DFT results

| crystal | space group | case | method | result |
|---|---|---|---|---|
| tetragonal Co1 Ga4 Mn3 | P4/mmm, tetragonal | cell parameters taken from Mn3CoAl4 | GGA-PBEsol | density of states N(E) averaged over approximately EF ± 0.2 eV 0.457 states/eV per atom; DOS spin polarization near EF -27.07 %; max. atomic spin moment ms 2.328 μB |
| rock-salt NbC | Fm-3m | -1.6% biaxial strain in the (110) plane | MS-PBEl | density of states N(E) averaged over approximately EF ± 0.2 eV 0.344 states/eV per atom; mean Fermi velocity ⟨vF⟩ 8.488 10⁵ m/s; energy difference ΔE with respect to the unstrained lattice 11.77 meV atom⁻¹; mean in-plane normal stress in the tension-positive convention -10.77 GPa |
| MgCd2Hg2Te5 | C2/m | at 4 GPa | SevenNet-l3i5 (machine-learned potential) | cell volume per atom 26.8 Å^3/atom |
| NiMoCl6 | R-3 | - | GGA-PBEsol | incompressibility 38 GPa |